Within LDA, orthorhombic In2LaNi (space group #65) (remark: doubtful: it includes the strain energy of another functional's geometry) is found to have a formation energy of -0.46 eV/atom.
Within SevenNet-l3i5 (machine-learned potential), rhombohedral La2O6PbZr (space group #148) is found to have a formation energy of -2.87 eV/atom.